First-principles data

Compound & Symmetry & Theory & α²F-weighted log-average phonon energy from r2SCAN [meV] & λ⟨ω²⟩ (r2SCAN) [meV²] \\
\hline
Th2PdC2 & I4/mmm & r2SCAN & 30.9 & 415 \\